* hafnon (HfSiO$_4$), C$_{O}$-V$_{O}$ complex, in the lowest form on its migration path: GGA-PBEsol (remark: a rival form or path lies close; not checked against measurements) lowest principal value of the elastic dipole (positive if it expands the crystal) (charge -2, Fermi level at the valence band top) 4.8 eV, middle principal value of the elastic dipole (positive if it expands the crystal) (charge -2, Fermi level at the valence band top) 6.6 eV, highest principal value of the elastic dipole (positive if it expands the crystal) (charge -2, Fermi level at the valence band top) 8.5 eV
* Si, Al$_{Si}$-Pt$_{Si}$ complex, in its lowest form at each charge: r²SCAN lowest principal value of the elastic dipole (positive if it expands the crystal) (charge 0) -2.0 eV, middle principal value of the elastic dipole (positive if it expands the crystal) (charge 0) 0.0 eV, highest principal value of the elastic dipole (positive if it expands the crystal) (charge 0) 8.0 eV
* baddeleyite-type HfO$_2$, Ta$_{Hf}$-H$_{i}$ complex, in its lowest form at each charge: HSE (remark: the pair may not be bound; not checked against measurements) lowest principal value of the elastic dipole (positive if it expands the crystal) (charge +2, Fermi level at the valence band top) -8.7 eV, middle principal value of the elastic dipole (positive if it expands the crystal) (charge +2, Fermi level at the valence band top) -0.5 eV, highest principal value of the elastic dipole (positive if it expands the crystal) (charge +2, Fermi level at the valence band top) 2.0 eV
* cubic Y$_2$O$_3$, F$_{O}$-Hf$_{Y}$ complex, in its lowest form at each charge: HSE (remark: the supercell may bias an open shell's anisotropy; not checked against measurements) lowest principal value of the elastic dipole (positive if it expands the crystal) (charge -1, Fermi level at the valence band top) -0.4 eV, middle principal value of the elastic dipole (positive if it expands the crystal) (charge -1, Fermi level at the valence band top) 2.7 eV, highest principal value of the elastic dipole (positive if it expands the crystal) (charge -1, Fermi level at the valence band top) 7.2 eV
* bixbyite In$_2$O$_3$, Mg$_{In}$-Sn$_{In}$ complex, in its lowest form at each charge: HSE (remark: the supercell may bias an open shell's anisotropy; not checked against measurements) lowest principal value of the elastic dipole (positive if it expands the crystal) (charge +1, Fermi level at the valence band top) -9.5 eV, middle principal value of the elastic dipole (positive if it expands the crystal) (charge +1, Fermi level at the valence band top) -5.9 eV, highest principal value of the elastic dipole (positive if it expands the crystal) (charge +1, Fermi level at the valence band top) -3.2 eV
* Hf1 O4 Zr1 (Pc), Ga$_{Hf}$-Ti$_{Hf}$ complex, an ordered alloy, in its lowest form at each charge: DD-r2SCAN (remark: the pair may not be bound; the supercell may bias an open shell's anisotropy; not checked against measurements) lowest principal value of the elastic dipole (positive if it expands the crystal) (charge -3, Fermi level at the valence band top) 1.9 eV, middle principal value of the elastic dipole (positive if it expands the crystal) (charge -3, Fermi level at the valence band top) 7.2 eV, highest principal value of the elastic dipole (positive if it expands the crystal) (charge -3, Fermi level at the valence band top) 13.3 eV
* sinoite (Si$_2$N$_2$O), B$_{Si}$-F$_{O}$ complex, in its lowest form at each charge: r²SCAN (remark: not checked against measurements) lowest principal value of the elastic dipole (positive if it expands the crystal) (charge 0) -6.8 eV, middle principal value of the elastic dipole (positive if it expands the crystal) (charge 0) -3.2 eV, highest principal value of the elastic dipole (positive if it expands the crystal) (charge 0) 4.6 eV
* CuAu-type InGaAs$_2$, Si$_{In}$-V$_{In}$ complex, an ordered alloy, in its lowest form at each charge: r²SCAN (remark: not checked against measurements) lowest principal value of the elastic dipole (positive if it expands the crystal) (charge -2, Fermi level at the valence band top) -18.5 eV, middle principal value of the elastic dipole (positive if it expands the crystal) (charge -2, Fermi level at the valence band top) -17.0 eV, highest principal value of the elastic dipole (positive if it expands the crystal) (charge -2, Fermi level at the valence band top) -13.3 eV
* zinc-blende InP (F-43m), Sn on In's site next to interstitial H, in its lowest form at each charge: DD-r2SCAN (remark: the pair may not be bound) lowest principal value of the elastic dipole (positive if it expands the crystal) (charge +2, Fermi level at the valence band top) 6.2 eV, middle principal value of the elastic dipole (positive if it expands the crystal) (charge +2, Fermi level at the valence band top) 6.4 eV, highest principal value of the elastic dipole (positive if it expands the crystal) (charge +2, Fermi level at the valence band top) 9.6 eV
* theta-Al$_2$O$_3$, Si$_{Al}$-Si$_{Al}$ complex, in its lowest form at each charge: HSE (remark: not checked against measurements) lowest principal value of the elastic dipole (positive if it expands the crystal) (charge 0) -13.1 eV, middle principal value of the elastic dipole (positive if it expands the crystal) (charge 0) -0.6 eV, highest principal value of the elastic dipole (positive if it expands the crystal) (charge 0) 4.3 eV
* Ga1 N1, Sn$_{Ga}$-F$_{i}$ complex, in its lowest form at each charge: r²SCAN (remark: not checked against measurements) lowest principal value of the elastic dipole (positive if it expands the crystal) (charge 0) 16.6 eV, middle principal value of the elastic dipole (positive if it expands the crystal) (charge 0) 17.2 eV, highest principal value of the elastic dipole (positive if it expands the crystal) (charge 0) 18.9 eV
* wurtzite AlN (P63mc), Ge on Al's site next to Hf on Al's site, in its lowest form at each charge: HSE (remark: not checked against measurements) lowest principal value of the elastic dipole (positive if it expands the crystal) (charge -1, Fermi level at the valence band top) 12.3 eV, middle principal value of the elastic dipole (positive if it expands the crystal) (charge -1, Fermi level at the valence band top) 23.8 eV, highest principal value of the elastic dipole (positive if it expands the crystal) (charge -1, Fermi level at the valence band top) 26.7 eV
* Ga1 Sb1, V$_{Ga}$-V$_{Sb}$ complex, in its lowest form at each charge: HSE (remark: not checked against measurements) lowest principal value of the elastic dipole (positive if it expands the crystal) (charge 0) -2.2 eV, middle principal value of the elastic dipole (positive if it expands the crystal) (charge 0) 1.4 eV, highest principal value of the elastic dipole (positive if it expands the crystal) (charge 0) 1.4 eV
* rhombohedral LaAlO$_3$, Pd$_{i}$, in the lowest form on its migration path: GGA-PBEsol (remark: rough, as the host's stress is far from linear; depends on the cell's size; not checked against measurements) lowest principal value of the elastic dipole (positive if it expands the crystal) (charge +2, Fermi level at the valence band top) 18.2 eV, middle principal value of the elastic dipole (positive if it expands the crystal) (charge +2, Fermi level at the valence band top) 22.7 eV, highest principal value of the elastic dipole (positive if it expands the crystal) (charge +2, Fermi level at the valence band top) 37.0 eV
* MgO (Fm-3m), Li on Mg's site next to Ti on Mg's site, in its lowest form at each charge: HSE (remark: the supercell may bias an open shell's anisotropy; not checked against measurements) lowest principal value of the elastic dipole (positive if it expands the crystal) (charge 0) -0.7 eV, middle principal value of the elastic dipole (positive if it expands the crystal) (charge 0) 1.0 eV, highest principal value of the elastic dipole (positive if it expands the crystal) (charge 0) 1.6 eV
* rutile GeO2 (P42/mnm), Nb on Ge's site next to a vacancy of Ge, in the lowest form on its migration path: HSE (remark: a rival form or path lies close; not checked against measurements) lowest principal value of the elastic dipole (positive if it expands the crystal) (charge -3, Fermi level at the valence band top) 12.4 eV, middle principal value of the elastic dipole (positive if it expands the crystal) (charge -3, Fermi level at the valence band top) 23.7 eV, highest principal value of the elastic dipole (positive if it expands the crystal) (charge -3, Fermi level at the valence band top) 26.3 eV
* zinc-blende GaP (F-43m), Cd on Ga's site next to a vacancy of Ga, in its lowest form at each charge: HSE (remark: the pair may not be bound; not checked against measurements) lowest principal value of the elastic dipole (positive if it expands the crystal) (charge -4, Fermi level at the valence band top) -1.8 eV, middle principal value of the elastic dipole (positive if it expands the crystal) (charge -4, Fermi level at the valence band top) -1.0 eV, highest principal value of the elastic dipole (positive if it expands the crystal) (charge -4, Fermi level at the valence band top) -0.2 eV
* Ca1 F2 (Fm$\bar{3}$m), Sn$_{i}$, in the lowest form on its migration path: GGA-PBEsol (remark: depends on the cell's size; a rival form or path lies close; not checked against measurements) lowest principal value of the elastic dipole (positive if it expands the crystal) (charge 0) 16.0 eV, middle principal value of the elastic dipole (positive if it expands the crystal) (charge 0) 17.3 eV, highest principal value of the elastic dipole (positive if it expands the crystal) (charge 0) 20.3 eV
* 4H-SiC (P6$_3$mc), vanadium dopant on a silicon site paired with a silicon vacancy, in its lowest form at each charge: r²SCAN (remark: the spin is unsure; not checked against measurements) lowest principal value of the elastic dipole (positive if it expands the crystal) (charge -3, Fermi level at the valence band top) 6.3 eV, middle principal value of the elastic dipole (positive if it expands the crystal) (charge -3, Fermi level at the valence band top) 9.6 eV, highest principal value of the elastic dipole (positive if it expands the crystal) (charge -3, Fermi level at the valence band top) 13.1 eV
* hexagonal La$_2$O$_3$ (P$\bar{3}$m1), Ge$_{La}$-O$_{i}$ complex, in its lowest form at each charge: DD-r2SCAN (remark: the supercell may bias an open shell's anisotropy; not checked against measurements) lowest principal value of the elastic dipole (positive if it expands the crystal) (charge +2, Fermi level at the valence band top) -5.2 eV, middle principal value of the elastic dipole (positive if it expands the crystal) (charge +2, Fermi level at the valence band top) 0.8 eV, highest principal value of the elastic dipole (positive if it expands the crystal) (charge +2, Fermi level at the valence band top) 13.0 eV
* cubic Sc2O3 (Ia-3), interstitial Pd, in the lowest form on its migration path: GGA-PBEsol (remark: a rival form or path lies close; not checked against measurements) lowest principal value of the elastic dipole (positive if it expands the crystal) (charge 0) 6.4 eV, middle principal value of the elastic dipole (positive if it expands the crystal) (charge 0) 20.2 eV, highest principal value of the elastic dipole (positive if it expands the crystal) (charge 0) 20.2 eV
* Ag, Mo$_{Ag}$-V$_{Ag}$ complex, in the lowest form on its migration path: r²SCAN (remark: a rival form or path lies close; the same calculation in PBEsol missed its lab check) lowest principal value of the elastic dipole (positive if it expands the crystal) -2.4 eV, middle principal value of the elastic dipole (positive if it expands the crystal) -2.2 eV, highest principal value of the elastic dipole (positive if it expands the crystal) -2.2 eV
* C (Fd-3m), Al on C's site next to N on C's site, in its lowest form at each charge: DD-r2SCAN lowest principal value of the elastic dipole (positive if it expands the crystal) (charge 0) 25.3 eV, middle principal value of the elastic dipole (positive if it expands the crystal) (charge 0) 28.3 eV, highest principal value of the elastic dipole (positive if it expands the crystal) (charge 0) 28.3 eV
* wurtzite BeO (P6$_3$mc), F$_{O}$-V$_{O}$ complex, in its lowest form at each charge: DD-r2SCAN (remark: not checked against measurements) lowest principal value of the elastic dipole (positive if it expands the crystal) (charge -1, Fermi level at the valence band top) 0.8 eV, middle principal value of the elastic dipole (positive if it expands the crystal) (charge -1, Fermi level at the valence band top) 1.0 eV, highest principal value of the elastic dipole (positive if it expands the crystal) (charge -1, Fermi level at the valence band top) 18.1 eV